InGaZnO₄ in the amorphous state, O atom (bonded to 1 In and 2 Ga; 3.12 Å from the defect) at an O vacancy holding one H (charge -1; as H on metal; the missing O was bonded to 1 In, 1 Ga and 2 Zn; nearest metals Ga at 2.0 Å, In at 2.1 Å, Zn at 2.3 Å, Zn at 2.4 Å and In at 3.6 Å) / LAK on r²SCAN geometries (remark: such values missed their lab check; a learned potential made the glass; it may ionize in a larger cell; metals trap two of the electrons, and in HSE06 such forms are almost never as stable as charge +1) / quadrupole coupling C_Q of ¹⁷O: 5.05 MHz